the reaction SiHBr3* → SiHBr2* + Br* on Mo(110) / r2SCAN+rVV10//rev-vdW-DF2 (remark: not checked against measurements) / Δ_rE for separately adsorbed species -2.94 eV
a-Si₃N₄ with an areal density of 4.3 per nm² for NH₂ and 4.3 per nm² for NH, reaction Ru(dmbd)(CO)3 → Ru(dmbd)(CO)2* + CO (Ru(dmbd)(CO)3 = tricarbonyl(2,3-dimethylbutadiene)ruthenium), 1.16 nm² supercell, gas pressure 10 Pa / transition-state theory on optB88-vdW//r2SCAN+rVV10 (remark: r2SCAN+rVV10 missed its lab check on sticking probabilities; its edge-sharing tetrahedra may be unusually reactive; one patch of a glass that a learned potential made; the slab has a lower form) / common logarithm of the net per-site reaction rate in s⁻¹ at 150 °C, competition from other reactions ignored -10.0 / common logarithm of the net per-site reaction rate in s⁻¹ at 250 °C, competition from other reactions ignored -8.1 / common logarithm of the net per-site reaction rate in s⁻¹ at 350 °C, competition from other reactions ignored -6.9 / common logarithm of the net per-site reaction rate in s⁻¹ at 450 °C, competition from other reactions ignored -5.9
non-crystalline In-Ga oxide of metal composition In:Ga = 1:1, O atom (bonded to 2 In and 1 Ga; to 3 In and 1 Ga without the defect; 3.13 Å from the defect) at an O vacancy (charge 0; the missing O was bonded to 1 In and 2 Ga; nearest metals Ga at 1.4 Å, Ga at 1.6 Å, In at 2.6 Å, In at 3.8 Å and In at 3.9 Å) / HSE06 on r2SCAN geometries (remark: such values missed their lab check; a learned potential made the glass) / nuclear quadrupole coupling constant C_Q of ¹⁷O -2.79 MHz
amorphous SiO2 with 4.1 OH per nm², surface O atom (bonded to Si, and to Hf of the adsorbate; 0.7 Å below the adsorbate-free surface's top heavy atom) beside reacted Hf(OEt)4 (split into C6H15HfO3 (on O) and C2H5O (on Si)), coverage 0.34 per nm² / r2SCAN on r2SCAN+rVV10 geometries (remark: one small patch, and a learned potential made the glass; the surface is metastable, as it has a lower form; other products may be lower) / ground-state q_Bader(O) -1.50 e / final-state partial charge on O from Bader analysis, including the charge of the core hole -0.85 e